DFT results

crystal & case & theory & highest Hirshfeld spin population of any monatomic O ligand on the central Ta atom & Hirshfeld spin population of the OH ligand \\
\hline
gaseous TaO2(OH)⁺ & doublet, cation of: hydroxodioxotantalum & ωB97X-D3(BJ) & 0.87 & 0.00 \\